Q: What does PET-MAD-S 1.6+D3(BJ) (machine-learned potential) give for As2OSeS (space group #1) (-1.6% equibiaxial strain in (010)) (remark: without LO-TO splitting)?
A: The highest optical phonon frequency at Γ is 701 cm-1.